crystal	symmetry	case	method	strain energy [meV per atom]	avg. in-plane stress (+ = tension) [GPa]
HgZn3S3Te	R3m	+1.6% biaxial strain in the (0001) plane	Stillinger-Weber (force field)	4.345	1.965
Ga2B5N6P	R3m, no. 160	+1% (0001) biaxial strain	MACE-MPA-0 (machine-learned potential)	2.256	4.427